{"compound": "HfZrSe4", "space_group": "I-4m2", "system": "(100) surface, 5.3 Å film", "method": "LAK", "remark": "doubtful: it includes the strain energy of another functional's geometry", "surface energy [J/m2]": 0.15}
{"compound": "tetragonal RhPt(101) surface", "space_group": "P4/mmm, tetragonal", "system": "slab thickness = 20.3 Å", "method": "r2SCAN+SOC", "remark": "doubtful: it includes the strain energy of another functional's geometry", "surface energy [J/m2]": 1.99}
{"compound": "BiSbSe3", "system": "ultrathin sheet, biaxially strained in-plane by +1.5%", "method": "HSE06", "theoretical widest gap near the Fermi level [eV]": 1.060, "theoretical gap between filled and empty levels [eV]": 1.060}
{"compound": "corundum-type In2O3(0001) surface", "system": "slab thickness = 4.9 Å", "method": "HSE06@PBE", "ionization energy [eV]": 6.78, "measured": "In2O3 (Ia-3): ionisation energy = 8.15 eV"}
{"compound": "HP3-SiS2(110) surface", "system": "slab thickness = 8.0 Å", "method": "PBE+D3(BJ)", "theoretical smallest direct gap [eV]": 2.376}
{"compound": "hexagonal V2NbN3", "space_group": "P-62m, hexagonal", "method": "PBE", "volume [Å³/atom]": 10.2}
{"compound": "wadsleyite (Mg2SiO4)", "system": "Cu-on-Mg substitution (site 1 of 3), 1 out of 8", "method": "PBEsol", "lattice constant a [Å]": 5.682, "lattice constant b [Å]": 11.39, "lattice constant c [Å]": 8.394, "mean distance from the doped site to its 6 nearest neighbours [Å]": 2.094, "change in volume per atom [%]": 0.436}
{"compound": "RuNiAgAl2", "space_group": "I4mm", "system": "neutral Al-on-Ag antisite, 25-atom cell", "method": "PBE", "density of states within about 0.4 eV of the Fermi level [states/eV per atom]": 0.452}
{"compound": "trigonal HfSeTe", "space_group": "P3m1, trigonal", "system": "ultrathin sheet, 1L", "method": "r2SCAN+D3(BJ)", "energy of formation [eV/atom]": -1.18}
{"compound": "Pt2Mo-type MoNi2", "space_group": "Immm", "system": "(001) surface, 11.4 Å film", "method": "PBEsol", "surface energy [J/m2]": 2.94}
{"compound": "orthorhombic HfZr2N3(001) surface", "space_group": "Immm, orthorhombic", "system": "slab thickness = 9.6 Å", "method": "PBE", "work function [eV]": 2.67}
{"compound": "HfTiO4", "system": "(100) film, about 12 Å thick (on the ordered crystal's own axes), with Te for the outermost O", "method": "PBEsol", "electron affinity [eV]": 4.63}
{"compound": "AlGa5Se6", "system": "neutral Ga vacancy (site 3 of 3) in a sheet, 36-atom cell, chemical potentials of the pure elements", "method": "SevenNet-l3i5 (machine-learned potential)", "defect formation energy [eV]": 1.96}
{"compound": "trigonal TiMoN2", "space_group": "P-3m1, trigonal", "system": "neutral interstitial B, 36-atom cell, chemical potentials of the pure elements", "method": "LDA", "remark": "doubtful: it includes the strain energy of another functional's geometry", "defect formation energy [eV]": 2.04}
{"compound": "monoclinic CrWMoO9", "space_group": "P2/m, monoclinic", "method": "PBE", "density of states within about 0.4 eV of the Fermi level [states/eV per atom]": 0.243}
{"compound": "WAsBr", "space_group": "Pm", "method": "r2SCAN+D3(BJ)", "energy of formation [eV/atom]": -0.03}